- Ti6InAl [P-6m2]: r2SCAN meta-GGA net magnetization 0.01 μB/atom
- NaTlUCl6 [P-31c]: r2SCAN+U net magnetization 0.22 μB/atom
- Li4MgRh3O8 [R-3m]: r2SCAN meta-GGA net magnetization 0.00 μB/atom
- rhombohedral Th2Fe7 [R-3m]: r2SCAN meta-GGA net magnetization 1.73 μB/atom; vs measured: Th2Fe7 (Ce2Ni7 type, P63/mmc): saturation moment per atom 1.07 μB (0 K)
- Pu2Ti2O5S2 [I4/mmm]: r2SCAN meta-GGA net magnetization 0.91 μB/atom
- Mg5Ni4Cu [P4/mmm]: r2SCAN meta-GGA net magnetization 0.00 μB/atom
- NiPd2Pt [C2/m]: r2SCAN meta-GGA net magnetization 0.51 μB/atom
- CrMnRu4Ga2 [P4/mmm]: r2SCAN meta-GGA net magnetization 0.00 μB/atom
- MgIn(BO3)2 [R-3]: r2SCAN meta-GGA net magnetization 0.10 μB/atom
- Mg4MnSe5 [Cm]: r2SCAN+rVV10 net magnetization 0.00 μB/atom
- Sr2MgNpO6 [P21/c]: r2SCAN meta-GGA net magnetization 0.00 μB/atom
- AgRuH2Cl8 [P-1]: r2SCAN+rVV10 net magnetization 0.00 μB/atom
- FePd2 [Immm]: r2SCAN meta-GGA net magnetization 1.29 μB/atom
- CrVAsO6 [P42nm]: r2SCAN+U net magnetization 0.00 μB/atom
- U3Co7B2 [P63/mmc]: r2SCAN meta-GGA net magnetization 0.00 μB/atom
- VRhP [Pnma]: r2SCAN meta-GGA net magnetization 0.00 μB/atom
- NaLi2PuCl6 [R3]: r2SCAN meta-GGA net magnetization 0.50 μB/atom
- CrFe5 [C2/m]: r2SCAN meta-GGA net magnetization 1.74 μB/atom
- Ni(UO2)2(AsO4)2·12H2O [P-1]: r2SCAN+U+rVV10 net magnetization 0.04 μB/atom
- Bi2MgVO6 [P21/c]: r2SCAN+U net magnetization 0.10 μB/atom
- MnFe14Ge [Cmmm]: r2SCAN meta-GGA net magnetization 2.46 μB/atom
- Ba4FeNbO8 [P21/c]: r2SCAN+U net magnetization 0.18 μB/atom
- V2CrRh9 [P4/mmm]: r2SCAN meta-GGA net magnetization 0.16 μB/atom
- K4PaPu3O12 [Im-3m]: r2SCAN+U net magnetization 0.00 μB/atom